First-principles data

When the reaction Ru(PhEt)(Et-chd·H)* + H2 → RuH(PhEt)* + Et-chd·H2 on amorphous TiO2 with 4.1 OH sites per square nanometer on which Ru(PhEt)(Et-chd) has chemisorbed by Ru-O bond formation and H transfer from surface O-H to the Et-chd ligand (1.46 nm² periodic slab model) is calculated with r²SCAN+rVV10 (remark: not checked against measurements; one patch of a glass that a learned potential made; the precursor's own reaction is doubtful), the adsorbed-product state energy with respect to the isolated reactants is -0.13 eV, the ΔE_rxn (separated reactants → separated products) is 0.57 eV, the reaction energy between isolated reactants and isolated products, surface annealed is -0.03 eV and the energy cost of desorbing the volatile by-product is 0.70 eV.
We ran r²SCAN+rVV10//rev-vdW-DF2 on hfac ligand loss on Ru(0001) (AlH2(hfac)* → AlH2* + hfac*) (hfac: hexafluoroacetylacetonate) (remark: the same calculation in rev-vdW-DF2 missed its lab check) and found that its activation energy from the adsorbed reactant is 1.27 eV and its transition-state level on the energy profile, with the gas-phase reactant as zero is -3.28 eV.